Calculated properties

| Compound | Method | Remark | Work of separation [J/m²] |
|---|---|---|---|
| Fm-3m HfN(100) grown on Pnna GeAsSe(001) | r2SCAN+rVV10 | this method failed a lab check: work of separation | 1.16 |